Compound & Symmetry & System & Functional & Remark & Result \\
\hline
A15 Zr3Au & Pm-3n & (110) surface & r2SCAN meta-GGA & - & surface energy γ 1.98 J m⁻² \\
Na7BiS2 & I41md & (101) surface, another cut & r2SCAN+rVV10 & may be polar & surface energy γ 0.43 J m⁻² \\
Ni$_{3}$GeTe$_{2}$ & R3m & nonmagnetic calculation & r2SCAN meta-GGA & - & atomic volume 18.9 A^3/atom \\
Zr$_{2}$O & P$\bar{3}$1m & - & r2SCAN meta-GGA & - & atomic volume 15.9 A^3/atom \\
YCuI4 & P4/nbm & - & r2SCAN+D4 & - & atomic volume 34.2 A^3/atom \\
RbY$_{4}$Ge$_{5}$ & Cmcm & - & r2SCAN meta-GGA & - & enthalpy of formation -0.80 eV atom⁻¹ \\
Ta$_{3}$Nb$_{2}$O$_{11}$ClF & P1 & scheme: MBD-FI, parts: layers & HSE06+TS (on r2SCAN+D4's structures) & - & E$_{exf}$ (HSE06+TS) 10.8 meV Å⁻² \\
Cs$_{5}$KBa$_{3}$Ta$_{4}$O$_{16}$ & Amm2 & nonmagnetic calculation & r2SCAN+rVV10 & - & density ρ 6.49 g cm⁻³; E$_{coh}$ per atom 5.91 eV atom⁻¹ \\
CePd3S4 & Pm-3n & - & r2SCAN meta-GGA & - & density ρ 6.41 g cm⁻³; energy relative to competing phases -51 meV per atom; E$_{coh}$ per atom 4.62 eV atom⁻¹; DOS at E$_{F}$ 0.48 per eV per atom \\
Th$_{3}$Au$_{3}$Pb$_{4}$ & I$\bar{4}$3d & - & r2SCAN meta-GGA & - & magnetic moment 0.00 μB per atom \\
(201)-oriented BaCu$_{3}$Al$_{2}$ surface & Cmmm & - & r2SCAN meta-GGA & - & electron work function 2.96 eV \\
PtMo2O8 & P-3 & - & HSE06 hybrid DFT & - & magnetic moment 0.00 μB per atom \\